Compound; Symmetry; Case; Functional; Remark; Mean electron effective mass [m_e]
NaMnBi; P4/nmm; -0.75% (110) biaxial strain; TASK; -; 1.29
Mo4S5Se3; Pm; +1.6% (001) biaxial strain; PBE+D3(BJ); doubtful; 0.69
MoSeTe; R3m; -; rVV10; -; 0.60
Na2TaNbO6; R-3; -; GGA-PBEsol; doubtful; 0.47
Ba2BiTaO6; R-3; -1% (0001) biaxial strain; LDA; -; 0.45
SiWO5; I4mm; -; r²SCAN; doubtful; 1.11
Cu2ZnHfS4; I-4; -; GGA-PBEsol; -; 0.57
SnPbHf2O6; Amm2; -; GGA-PBE; -; 0.34